## CoAg [P-6m2]
r²SCAN results
N(E) within ~0.2 eV of EF: 0.481 states/eV per atom
⟨vF⟩: 5.735 10⁵ m/s
DOS spin polarization near EF: -46.51 %
maximum local spin moment: 1.990 μB